compound	symmetry	method	resistivity times mean free path along worst axis [×10⁻¹⁶ Ω m²]
BaSr2Ga2Al3	P6_3/mmc	DFT-r2SCAN	46.6
TaVCo	Amm2	DFT-r2SCAN	33.3
PtCuAg	P3m1	DFT-r2SCAN	13.6
Ca2MgIn3	Fmmm	DFT-r2SCAN	33.1